Q: What does PBEsol ΔSCF on r²SCAN+rVV10 geometries give for an O atom (in C2H5O; bonded to C, and to 2 Zn of the surface) of reacted Si(OEt)4 (split into C6H15O3Si (on O and Zn) and C2H5O (on Zn)) on clean a-InGaZnO<sub>4</sub> slab (surface concentration Γ = 0.86 nm⁻²) (remark: not checked against measurements; one small patch, and a learned potential made the glass; other products may be lower)?
A: The O 1s core-electron binding energy shift (ΔCEBE) relative to O bonded to C and Si in the free TEOS molecule is -0.58 eV.